First-principles data

## Hf2ZrS4Se2 in P3m1, neutral Hf interstitial, 36-atom cell, from the pure elements
SCAN+rVV10 results
remark: doubtful: it includes the strain energy of another functional's geometry
formation energy: -1.49 eV

## B3 BeTe, S replacing Te, 1 in 27
r2SCAN results
lattice constant a: 5.631 Å
mean distance from the doped site to its 4 nearest neighbours: 2.211 Å
change in volume per atom: -1.471 %